Calculated properties

Formula  Symmetry  Case  Method  Remark  Result
(1 1 0)-oriented BaScZn2 surface  No. 123  t_film = 7.5 Å  PBEsol  -  density of states within about 0.2 eV of the Fermi level 1.038 states/eV per atom
(0 0 1)-oriented Ni3P surface  No. 63  t_film = 6.6 Å  HSE06  -  density of states within about 0.2 eV of the Fermi level 0.362 states/eV per atom
(1 0 1)-oriented Sc3Ir2Zn surface  No. 123  t_film = 6.1 Å  LDA  doubtful  density of states within about 0.2 eV of the Fermi level 1.062 states/eV per atom
(1 1 0)-oriented MgIrZn surface  No. 107  t_film = 17.8 Å  MS-B86bl  -  density of states within about 0.2 eV of the Fermi level 0.395 states/eV per atom
(1 0 0)-oriented SrMg2InSn surface  No. 107  t_film = 9.3 Å  r²SCAN+SOC  doubtful  density of states within about 0.2 eV of the Fermi level 0.328 states/eV per atom
WB  -  (100)-oriented slab, approximately 10 Å thick, with Mo on the outermost W sites  PBEsol  -  density of states within about 0.2 eV of the Fermi level 0.509 states/eV per atom
(10-11)-oriented La2Pd6In surface  No. 164  t_film = 7.7 Å  PBEsol  -  density of states within about 0.2 eV of the Fermi level 0.395 states/eV per atom
(11-20)-oriented Ru3Pt2Ni surface  No. 156  t_film = 8.1 Å  HSE06  -  density of states within about 0.2 eV of the Fermi level 0.840 states/eV per atom
BaYCo4P4  No. 123  -  HISS  -  density of states within about 0.2 eV of the Fermi level 0.245 states/eV per atom
(10-10)-oriented AgCuAl3 surface  No. 164  t_film = 11.0 Å  HSE06  doubtful  density of states within about 0.2 eV of the Fermi level 0.315 states/eV per atom
LaPdZnGa2  No. 119  -  HSE06  -  density of states within about 0.2 eV of the Fermi level 0.506 states/eV per atom
WAl  -  (001)-oriented slab, ~12 Å thick ({100} of the parent cubic lattice), outermost Al replaced by Si  r2SCAN  -  density of states within about 0.2 eV of the Fermi level 0.384 states/eV per atom
(1 1 0)-oriented NbCo2Al3 surface  No. 123  t_film = 8.0 Å  r2SCAN  -  density of states within about 0.2 eV of the Fermi level 0.791 states/eV per atom
LaY2Cu  P4/mmm  (110) surface, 9.9 Å film  HSE06  -  density of states within about 0.2 eV of the Fermi level 0.751 states/eV per atom
(0 1 0)-oriented CaGa4 surface  No. 12  t_film = 12.1 Å  HSE06  -  density of states within about 0.2 eV of the Fermi level 0.251 states/eV per atom
(1 1 0)-oriented Ta3Mo3C4 surface  No. 99  t_film = 8.8 Å  SG4  -  density of states within about 0.2 eV of the Fermi level 0.490 states/eV per atom
TiMo2Al  F-43m  (110) surface, 6.6 Å film  r²SCAN+rVV10  -  density of states within about 0.2 eV of the Fermi level 0.716 states/eV per atom
(11-20)-oriented MgRh4Zn3 surface  No. 166  t_film = 6.4 Å  PBEsol  -  density of states within about 0.2 eV of the Fermi level 0.964 states/eV per atom
(11-20)-oriented CoNiCu2 surface  No. 160  t_film = 7.4 Å  SOGGA  -  density of states within about 0.2 eV of the Fermi level 0.969 states/eV per atom; spin polarisation near the Fermi level -61.57 %; largest spin moment on one atom 1.850 μB
Ca2PdIn  P4/mmm  (110) surface, 7.4 Å film  r2SCAN  -  density of states within about 0.2 eV of the Fermi level 0.700 states/eV per atom
Pt2AgCu4  No. 160  -  r2SCAN  -  density of states within about 0.2 eV of the Fermi level 0.342 states/eV per atom
(11-20)-oriented BaNiGe2 surface  No. 166  t_film = 6.1 Å  r²SCAN+rVV10  -  density of states within about 0.2 eV of the Fermi level 0.621 states/eV per atom
(0001)-oriented Hf6In2N surface  No. 164  t_film = 20.4 Å  r²SCAN+SOC  -  density of states within about 0.2 eV of the Fermi level 0.973 states/eV per atom
Ca2PdAu  -  (010) film, about 9 Å thick (on the ordered crystal's own axes), with Cu for the outermost Au  PBEsol  doubtful  density of states within about 0.2 eV of the Fermi level 0.463 states/eV per atom
(1 1 0)-oriented V4Mo5 surface  No. 139  t_film = 6.5 Å  PBEsol  -  density of states within about 0.2 eV of the Fermi level 1.173 states/eV per atom
(11-20)-oriented YNi4ZnSn2 surface  No. 166  t_film = 8.4 Å  HISS  -  density of states within about 0.2 eV of the Fermi level 0.467 states/eV per atom
(1 0 0)-oriented KScRu2O6 surface  No. 44  t_film = 11.3 Å  PBEsol  -  density of states within about 0.2 eV of the Fermi level 0.661 states/eV per atom; spin polarisation near the Fermi level -0.26 %; largest spin moment on one atom 0.340 μB
(1 0 0)-oriented CaPdPtGe2 surface  No. 119  t_film = 8.6 Å  PBEsol  -  density of states within about 0.2 eV of the Fermi level 0.508 states/eV per atom
(0 0 1)-oriented Ti4MoC4 surface  No. 87  t_film = 8.6 Å  HSE06  -  density of states within about 0.2 eV of the Fermi level 0.187 states/eV per atom
Ni3B  Cmcm  (100) surface, 6.8 Å film  HSE06  -  density of states within about 0.2 eV of the Fermi level 0.404 states/eV per atom
(0 0 1)-oriented ZrNiGe surface  No. 62  t_film = 10.9 Å  r²SCAN+rVV10  -  density of states within about 0.2 eV of the Fermi level 0.596 states/eV per atom
(1 1 0)-oriented Sc3In2Te6 surface  No. 12  t_film = 17.8 Å  r2SCAN  -  density of states within about 0.2 eV of the Fermi level 0.235 states/eV per atom